Relaxed structures from a DFT study of AlEt3 adsorbed on bare hexagonal La2O3(0001)

They can include metastable forms and reference structures, such as a clean host or a free molecule. Learned potentials proposed many of the starting structures, and made any amorphous part.

A slab (AlC6H15La36O54), relaxed in r2SCAN+rVV10 with the first 45 atoms held:
112
Lattice="11.7859 0 0 -5.893 10.2069 0 0 0 31" pbc="T T F"
O 1.963 1.134 5
O 5.891 1.134 5
O 9.82 1.134 5
O -0.001 4.536 5
O 3.927 4.536 5
O 7.856 4.536 5
O -1.966 7.938 5
O 1.963 7.938 5
O 5.891 7.938 5
La -0.001 2.267 5.603
La 3.928 2.267 5.603
La 7.856 2.267 5.603
La -1.965 5.67 5.603
La 1.963 5.67 5.603
La 5.892 5.67 5.603
La -3.93 9.072 5.603
La -0.001 9.072 5.603
La 3.928 9.072 5.603
O 3.926 0 7.106
O 7.855 0 7.106
O 11.784 0 7.106
O 1.962 3.402 7.106
O 5.891 3.402 7.106
O 9.819 3.402 7.106
O -0.002 6.805 7.106
O 3.926 6.805 7.106
O 7.855 6.805 7.106
La 1.96 1.131 8.585
La 5.888 1.131 8.585
La 9.817 1.131 8.585
La -0.005 4.533 8.585
La 3.924 4.533 8.585
La 7.853 4.533 8.585
La -1.969 7.936 8.585
La 1.96 7.936 8.585
La 5.888 7.936 8.585
O -0.004 2.265 9.241
O 3.924 2.265 9.241
O 7.853 2.265 9.241
O -1.968 5.668 9.241
O 1.96 5.668 9.241
O 5.889 5.668 9.241
O -3.933 9.07 9.241
O -0.004 9.07 9.241
O 3.924 9.07 9.241
O 1.979 1.132 11.022
O 5.881 1.141 11.036
O 9.808 1.115 11.021
O -0.014 4.55 11.021
O 3.911 4.51 11.027
O 7.881 4.534 11.027
O -1.973 7.925 11.036
O 1.972 7.938 11.037
O 5.875 7.96 11.027
La -0.004 2.265 11.683
La 3.922 2.263 11.689
La 7.859 2.27 11.681
La -1.966 5.667 11.689
La 1.961 5.661 11.68
La 5.889 5.668 11.685
La -3.939 9.072 11.681
La -0.004 9.07 11.671
La 3.924 9.073 11.689
O 7.82 0.024 13.15
O 5.947 3.47 13.149
O 3.957 6.717 13.149
O 0.035 6.819 13.149
O 7.762 6.817 13.149
O -1.974 10.162 13.15
O 0.027 0.097 13.19
O -1.898 3.322 13.19
O 1.858 3.377 13.19
La 5.918 1.112 14.631
La 1.929 7.921 14.63
La -1.966 7.971 14.63
La 1.999 1.117 14.665
La 9.786 1.105 14.666
La 7.824 4.531 14.68
La -0.011 4.574 14.663
La 3.938 4.56 14.679
La 5.905 7.911 14.68
O 3.962 2.262 15.105
O -1.984 5.702 15.105
O 3.903 9.039 15.107
O 7.848 2.252 15.238
O 1.952 5.679 15.236
O -3.918 9.072 15.238
O 5.889 5.668 15.333
O -0.004 9.07 15.268
O -0.004 2.265 15.48
H 9.093 3.631 17.095
H 2.521 3.916 17.094
H 6.05 9.462 17.098
H 9.614 0.632 17.331
H 2.499 1.208 17.328
Al -0.003 2.267 17.302
H -0.336 4.965 17.324
C 10.558 0.777 17.882
C 1.901 1.953 17.88
C -0.681 4.075 17.877
C 2.69 3.271 17.968
C -2.217 4.1 17.968
C 5.411 9.641 17.973
H 3.771 3.129 18.076
H -2.634 5.106 18.077
H 4.748 8.778 18.087
H 9.225 3.508 18.82
H 2.351 3.866 18.819
H 6.1 9.641 18.822
H 10.192 1.041 18.884
H 1.858 1.504 18.881
H -0.27 4.263 18.878

A slab (AlC6H15La36O54), relaxed in r2SCAN+rVV10 with the first 45 atoms held:
112
Lattice="11.7859 0 0 -5.893 10.2069 0 0 0 31" pbc="T T F"
O 1.963 1.134 5
O 5.891 1.134 5
O 9.82 1.134 5
O -0.001 4.536 5
O 3.927 4.536 5
O 7.856 4.536 5
O -1.966 7.938 5
O 1.963 7.938 5
O 5.891 7.938 5
La -0.001 2.267 5.603
La 3.928 2.267 5.603
La 7.856 2.267 5.603
La -1.965 5.67 5.603
La 1.963 5.67 5.603
La 5.892 5.67 5.603
La -3.93 9.072 5.603
La -0.001 9.072 5.603
La 3.928 9.072 5.603
O 3.926 0 7.106
O 7.855 0 7.106
O 11.784 0 7.106
O 1.962 3.402 7.106
O 5.891 3.402 7.106
O 9.819 3.402 7.106
O -0.002 6.805 7.106
O 3.926 6.805 7.106
O 7.855 6.805 7.106
La 1.96 1.131 8.585
La 5.888 1.131 8.585
La 9.817 1.131 8.585
La -0.005 4.533 8.585
La 3.924 4.533 8.585
La 7.853 4.533 8.585
La -1.969 7.936 8.585
La 1.96 7.936 8.585
La 5.888 7.936 8.585
O -0.004 2.265 9.241
O 3.924 2.265 9.241
O 7.853 2.265 9.241
O -1.968 5.668 9.241
O 1.96 5.668 9.241
O 5.889 5.668 9.241
O -3.933 9.07 9.241
O -0.004 9.07 9.241
O 3.924 9.07 9.241
O 1.978 1.135 11.015
O 5.877 1.137 11.033
O 9.812 1.113 11.027
O -0.016 4.545 11.02
O 3.914 4.509 11.027
O 7.878 4.537 11.019
O -1.968 7.927 11.042
O 1.969 7.941 11.037
O 5.874 7.957 11.031
La 0 2.262 11.69
La 3.919 2.261 11.691
La 7.856 2.272 11.678
La -1.967 5.664 11.687
La 1.96 5.66 11.675
La 5.892 5.665 11.681
La -3.94 9.079 11.685
La -0.003 9.074 11.673
La 3.923 9.071 11.69
O 7.812 0.036 13.149
O 5.956 3.461 13.141
O 3.938 6.71 13.144
O 7.778 6.814 13.148
O 0.047 0.082 13.184
O -1.921 3.333 13.182
O 1.866 3.387 13.19
O 0.045 6.803 13.162
O -1.986 10.177 13.162
La 5.918 1.118 14.637
La 1.926 7.91 14.636
La -1.967 7.961 14.632
La 2.01 1.109 14.71
La 9.769 1.104 14.652
La 7.83 4.53 14.677
La -0.004 4.577 14.669
La 3.935 4.572 14.654
La 5.909 7.915 14.667
O 3.971 2.284 15.12
O -1.979 5.698 15.127
O 3.898 9.037 15.084
O -3.92 9.058 15.249
O 7.846 2.258 15.254
O 1.959 5.669 15.272
O 5.889 5.672 15.312
O -0.006 9.069 15.26
O -0.029 2.258 15.444
H 5.857 9.372 17.123
H 9.185 3.753 17.197
H 9.531 0.721 17.324
Al 0.009 2.219 17.262
H 2.678 2.219 17.306
H -0.169 4.925 17.338
H 2.074 0.58 17.479
C 1.87 1.629 17.761
C 10.488 0.805 17.869
C -0.534 4.049 17.899
C 5.236 9.619 17.994
C -2.061 4.153 18.066
H 4.509 8.811 18.121
H -2.414 5.176 18.227
H 5.92 9.585 18.845
H 10.142 1.117 18.863
H 9.388 3.549 18.912
H -0.066 4.206 18.88
C 2.022 1.731 19.291
H 1.944 2.769 19.622
H 2.982 1.349 19.651
H 1.239 1.174 19.814

A slab (AlC6H15La36O54), relaxed in r2SCAN+rVV10 with the first 45 atoms held:
112
Lattice="11.7859 0 0 -5.893 10.2069 0 0 0 31" pbc="T T F"
O 1.963 1.134 5
O 5.891 1.134 5
O 9.82 1.134 5
O -0.001 4.536 5
O 3.927 4.536 5
O 7.856 4.536 5
O -1.966 7.938 5
O 1.963 7.938 5
O 5.891 7.938 5
La -0.001 2.267 5.603
La 3.928 2.267 5.603
La 7.856 2.267 5.603
La -1.965 5.67 5.603
La 1.963 5.67 5.603
La 5.892 5.67 5.603
La -3.93 9.072 5.603
La -0.001 9.072 5.603
La 3.928 9.072 5.603
O 3.926 0 7.106
O 7.855 0 7.106
O 11.784 0 7.106
O 1.962 3.402 7.106
O 5.891 3.402 7.106
O 9.819 3.402 7.106
O -0.002 6.805 7.106
O 3.926 6.805 7.106
O 7.855 6.805 7.106
La 1.96 1.131 8.585
La 5.888 1.131 8.585
La 9.817 1.131 8.585
La -0.005 4.533 8.585
La 3.924 4.533 8.585
La 7.853 4.533 8.585
La -1.969 7.936 8.585
La 1.96 7.936 8.585
La 5.888 7.936 8.585
O -0.004 2.265 9.241
O 3.924 2.265 9.241
O 7.853 2.265 9.241
O -1.968 5.668 9.241
O 1.96 5.668 9.241
O 5.889 5.668 9.241
O -3.933 9.07 9.241
O -0.004 9.07 9.241
O 3.924 9.07 9.241
O 1.947 1.107 11.027
O 5.916 1.131 11.027
O 9.808 1.147 11.02
O 0.007 4.535 11.036
O 7.849 4.522 11.036
O 3.911 4.557 11.027
O -1.976 7.945 11.036
O 1.951 7.92 11.021
O 5.907 7.936 11.021
La -0.003 2.258 11.681
La 3.924 2.265 11.687
La 7.856 2.264 11.689
La -1.969 5.668 11.671
La 1.959 5.67 11.688
La 5.882 5.67 11.681
La -3.935 9.068 11.689
La 0.001 9.074 11.681
La 3.924 9.07 11.683
O 3.981 0.067 13.149
O 1.992 3.315 13.149
O -1.931 3.413 13.149
O 5.8 3.413 13.149
O -0.035 6.827 13.148
O 7.846 6.762 13.148
O 3.953 6.902 13.19
O 2.032 10.13 13.189
O 5.787 10.179 13.19
La -0.034 4.518 14.63
La 7.855 4.567 14.63
La -1.94 7.918 14.63
La 5.86 1.13 14.682
La 1.974 1.157 14.681
La 9.809 1.172 14.665
La 3.94 4.51 14.681
La 1.929 7.908 14.664
La 5.928 7.923 14.665
O 7.837 2.3 15.111
O 1.938 5.636 15.11
O -3.894 9.067 15.108
O -0.013 2.276 15.236
O 5.902 5.67 15.236
O -0.009 9.057 15.236
O 3.925 2.266 15.333
O -1.969 5.668 15.264
O 3.924 9.07 15.481
H 7.117 0.217 17.091
H 0.554 0.522 17.086
H 4.107 6.054 17.091
H 9.465 1.555 17.329
H 1.769 7.413 17.329
H 6.435 8.027 17.329
Al 3.924 9.068 17.303
C 9.123 0.662 17.881
C 2.713 7.565 17.881
C 5.832 8.769 17.879
C 7.587 0.679 17.969
C 3.468 6.227 17.967
C -5.173 10.092 17.966
H 7.166 1.683 18.085
H 2.81 5.359 18.079
H -4.092 9.957 18.083
H 7.243 0.079 18.814
H 0.37 0.484 18.809
H 4.157 6.228 18.815
H 9.533 0.851 18.883
H 2.345 7.823 18.883
H 5.791 8.322 18.882

A slab (AlC6H15La36O54), relaxed in r2SCAN+rVV10 with the first 45 atoms held:
112
Lattice="11.7859 0 0 -5.893 10.2069 0 0 0 31" pbc="T T F"
O 1.963 1.134 5
O 5.891 1.134 5
O 9.82 1.134 5
O -0.001 4.536 5
O 3.927 4.536 5
O 7.856 4.536 5
O -1.966 7.938 5
O 1.963 7.938 5
O 5.891 7.938 5
La -0.001 2.267 5.603
La 3.928 2.267 5.603
La 7.856 2.267 5.603
La -1.965 5.67 5.603
La 1.963 5.67 5.603
La 5.892 5.67 5.603
La -3.93 9.072 5.603
La -0.001 9.072 5.603
La 3.928 9.072 5.603
O 3.926 0 7.106
O 7.855 0 7.106
O 11.784 0 7.106
O 1.962 3.402 7.106
O 5.891 3.402 7.106
O 9.819 3.402 7.106
O -0.002 6.805 7.106
O 3.926 6.805 7.106
O 7.855 6.805 7.106
La 1.96 1.131 8.585
La 5.888 1.131 8.585
La 9.817 1.131 8.585
La -0.005 4.533 8.585
La 3.924 4.533 8.585
La 7.853 4.533 8.585
La -1.969 7.936 8.585
La 1.96 7.936 8.585
La 5.888 7.936 8.585
O -0.004 2.265 9.241
O 3.924 2.265 9.241
O 7.853 2.265 9.241
O -1.968 5.668 9.241
O 1.96 5.668 9.241
O 5.889 5.668 9.241
O -3.933 9.07 9.241
O -0.004 9.07 9.241
O 3.924 9.07 9.241
O 1.952 1.135 11.043
O 5.883 1.113 11.014
O 9.834 1.135 11.02
O -0.014 4.509 11.02
O 3.95 4.536 11.03
O 7.839 4.548 11.026
O -1.957 7.943 11.033
O 5.889 7.925 11.035
O 1.944 7.957 11.027
La -0.008 2.266 11.688
La 3.936 2.267 11.685
La 7.848 2.263 11.689
La -1.964 5.662 11.678
La 1.957 5.667 11.681
La 5.89 5.668 11.689
La -3.93 9.066 11.672
La -0.005 9.076 11.69
La 3.918 9.074 11.675
O 2.012 3.46 13.148
O 0.016 6.712 13.14
O -3.879 6.819 13.147
O 3.837 6.837 13.143
O 3.909 0.026 13.162
O 7.89 0.087 13.191
O 5.936 3.311 13.183
O 9.734 3.391 13.181
O 5.864 10.156 13.161
La 1.983 1.117 14.63
La 7.853 4.589 14.65
La -1.994 7.918 14.635
La 5.883 7.979 14.636
La 5.846 1.098 14.709
La 9.854 1.11 14.668
La 3.896 4.526 14.668
La 0.005 4.556 14.677
La 1.988 7.907 14.654
O 0.028 2.258 15.119
O 5.873 5.707 15.081
O -0.01 9.02 15.118
O 3.908 2.259 15.251
O -1.972 5.679 15.251
O 1.963 5.665 15.313
O -3.933 9.072 15.26
O 3.926 9.07 15.273
O 7.859 2.292 15.445
H 5.178 3.825 17.119
H -1.375 3.796 17.163
H 10.248 1.097 17.333
Al 7.808 2.28 17.263
H 7.626 4.99 17.32
H 0.596 10.168 17.305
H 5.363 1.296 17.481
C 6.376 0.955 17.762
C 9.672 1.854 17.892
C 7.227 4.118 17.866
C -1.272 3.135 18.034
C 5.699 4.248 17.988
H 5.355 5.28 18.11
H -0.204 2.942 18.176
H 5.329 3.674 18.841
H 9.588 1.381 18.88
H -1.616 3.729 18.883
H 7.667 4.268 18.862
C 6.389 0.769 19.291
H 7.332 0.327 19.622
H 5.585 0.12 19.651
H 6.288 1.723 19.816
